DFT results

When MoCl5 adsorbed on a full inhibitor layer of (dimethylamino)trimethylsilane (bound by SiMe3(NMe2) + H* → SiC3H9* + C2H7N; 2.5 per nm²) on a-HfO₂ (6.7 OH/nm²) (1.19 nm² surface unit cell) is calculated with r²SCAN+rVV10 (remark: one patch of a glass that a learned potential made), the d(Cl_ads–O_surf), shortest is 2.90 Å, the vertical distance of the precursor's Mo above the undisturbed layer's highest heavy atom is -0.4 Å and the sum of the Bader net atomic charges over the adsorbed molecule is -0.06 e.